low-density amorphous InGaZnO4 (5.53 g/cm³), In atom (bonded to 6 O; 3.57 Å from the defect) at an O vacancy holding one H (charge +1; as H on metal; the missing O was bonded to 3 In and 1 Ga; nearest metals Ga at 1.9 Å, In at 2.2 Å, In at 2.4 Å, In at 2.6 Å and Zn at 3.3 Å) | LAK on r2SCAN geometries (remark: such values missed their lab check, which had only other elements; a learned potential made the glass; includes a lasting rearrangement of the glass) | indium-115 quadrupolar coupling C_Q -114 MHz